AlN (#186), wurtzite structure, in biaxial tension in (11-20), equal strains in the plane, free along its normal by DFT (r2SCAN) (remark: not checked against measurements) => theoretical biaxial strength at the first true-stress peak 42.4 GPa, biaxial engineering strain at peak stress 16 %, ideal strength normalized by the biaxial modulus 0.098